DFT results

formula, system, method, remark, "infrared intensity (per cell, summed over both in-plane directions) [km/mol]"
α-cristobalite SiO2(101) with 4.9 single silanols per nm², "band of the O-H stretch of OH bonded to Si (one mode per cell) at the reacting site before the step Zr-O-H* + HfCl4 → Zr-O-HfCl3* + HCl (earlier: ZrCl4 binds at O-H and loses Cl as HCl, then H2O replaces the grafted group's Cl with OH, releasing HCl (three times)), 1.6 nm² cell", PBEsol, "not checked against measurements; rough, from few k-points", 200